[r2SCAN ΔSCF] amorphous Ga2O3, O atom (of those within 4 Å) whose 1s level changes most at an O vacancy holding two H (charge 0) (remark: not checked against measurements; a learned potential made the glass): O 1s BE shift vs. the defect-free film's O mean (average of 8 sites) = -0.22 eV, minimum ΔEB(O 1s) over 8 sites, referenced to the mean for O in the defect-free film = -0.95 eV, highest of 8 site-resolved oxygen 1s binding-energy shifts, with the oxygen mean in the defect-free film taken as zero = 0.95 eV, site-to-site variation (1σ) in the O 1s core-level shift across 8 sites = 0.62 eV
[LAK ΔSCF on r2SCAN geometries] a-In–Ga–Zn–O with cation ratio In:Ga:Zn = 1:4:1, O atom (neighbours Ga at 1.89 Å (which has 4 O), Ga at 1.93 Å (4 O), Ga at 1.95 Å (4 O); 2.32 Å from the defect) at an O vacancy with one H 2.5 Å away (charge +1; as H on metal; the missing O was bonded to 3 Ga; the metals nearest to the vacant site are Ga at 1.8 Å, Ga at 2.2 Å, Ga at 2.3 Å, Zn at 2.8 Å and Ga at 3.1 Å) (remark: not checked against measurements; a learned potential made the glass; without the cell's charged background, about 0.2 eV higher per unit of positive charge): XPS chemical shift ΔEb of the O 1s level relative to its mean in the defect-free film = 0.66 eV
[HSE06 ΔSCF] SiO2 film on the Si(110) substrate, O atom (bonded to 2 Si at 1.64 Å with an angle of 124°; 2.7 Å from the defect's centre; 3.6 Å into the amorphous SiO2 from the interface) at a Si dangling bond (backed by three O) with added OH (charge 0; 4.5 Å into the amorphous SiO2 from the interface) in a stack (remark: atoms' shifts narrowly missed their lab check; one small model of the interface): O 1s core-level shift relative to the same atom in the defect-free structure = 0.36 eV
[PBEsol ΔSCF on r2SCAN geometries] monoclinic HfO2 (space group P2_1/c, no. 14), Zr_Hf-Ta_Hf, charge +1, atom: O with 1 Ta at 2.05 Å, 2 Hf at 2.19 to 2.29 Å and 1 Zr at 2.33 Å, 2.1 Å from the defect (remark: such values missed their lab check): ΔEB(O 1s) relative to the same site in the perfect lattice = 0.35 eV, O 1s core-level binding energy shift relative to the average over O sites in the perfect crystal = 0.59 eV
[r2SCAN ΔSCF on r2SCAN+rVV10 geometries] adsorbate-free hexagonal La2O3(0001), surface O atom (bonded to H and 3 La; donating an H bond to O; 0.4 Å above the adsorbate-free surface's top heavy atom) beside reacted HCOOH (split into CHO2 (on La) and H (on O)), at a coverage of 0.83/nm² (remark: its lab check passed, but had no case like this; the substrate's O line converged slowly; other products may be lower; a little less sure, as it converged slowly): EB(O 1s) − EB(substrate O 1s) = 2.65 eV, O 1s final-state shift vs. the substrate line = 1.39 eV
[LAK ΔSCF on r2SCAN geometries] amorphous Ga-Zn oxide (Ga:Zn = 1:1), O atom (neighbours Ga at 1.88 Å (which has 4 O), Ga at 1.88 Å (4 O), Ga at 1.89 Å (4 O); 2.84 Å from the defect) at an O vacancy holding one H (charge +1; as H on metal; the missing O was bonded to 1 Ga and 3 Zn; nearest metals Zn at 2.0 Å, Zn at 2.0 Å, Ga at 2.1 Å, Zn at 2.1 Å and Ga at 3.2 Å) (remark: not checked against measurements; a learned potential made the glass; without the cell's charged background, about 0.2 eV higher per unit of positive charge): XPS chemical shift ΔEb of the O 1s level relative to its mean in the defect-free film = 0.56 eV